Calculated properties

r2SCAN gives PbHgCu2Se2Te2 (C2, No. 5) (uniaxial strain ∥ [001]: -3%, transverse dimensions constant) a mean distance to the nearest neighbour of 2.509 Å, a shortest distance from Te to its first shell of neighbours of 2.558 Å and a longest distance from Te to its first shell of neighbours of 2.892 Å.
vdW-DF-C09 predicts that triclinic WCuO4 (uniaxial strain ∥ [001]: +3%, transverse dimensions constant) has a density of states within about 0.4 eV of the Fermi level of 0.407 states/eV per atom.
r2SCAN predicts that SbTaO4 (Cmc21) has an electron effective mass of 0.82 electron masses.
PBEsol+DMFT gives Au3Pd4V (Fmmm, No. 69) (biaxial ε∥ = -3%, (001) plane) a largest lasting moment of a d shell in the paramagnet of 2.084 μB and a largest instantaneous moment of a d shell of 2.627 μB.